Computed values

At the BEEF-vdW level, tetragonal Ba₃SnS₄ (P4/mmm) shows a theoretical band gap of 1.1 eV.